Calculated properties

Task: estimate the HSE06 on r²SCAN geometries result for a Zn atom (bonded to 4 O; to 5 O without the defect; 2.46 Å from the defect) at an O vacancy holding two H (charge 0; as two H on metals; the missing O was bonded to 1 In, 1 Ga and 2 Zn; nearest metals Ga at 1.9 Å, Zn at 2.2 Å, In at 2.4 Å, Zn at 2.5 Å and Ga at 3.5 Å) in amorphous phase of InGaZnO4 (3 K/ps quench) (remark: such values missed their lab check; a learned potential made the glass).
Answer: ⁶⁷Zn C_Q -37.8 MHz

Task: estimate the LAK ΔSCF on r²SCAN geometries result for a metal with a share of the trapped electrons at an O vacancy holding one H (charge -1; with two electrons trapped on metals) in indium zinc oxide (amorphous, 1 In per 1 Zn) (remark: not checked against measurements; a learned potential made the glass; most sites may ionize in a larger cell; some sites aren't minima in HSE06; most sites are probably less stable than at charge +1).
Answer: 1σ of the In 3d CLS (N = 8 sites with In as that atom) 0.25 eV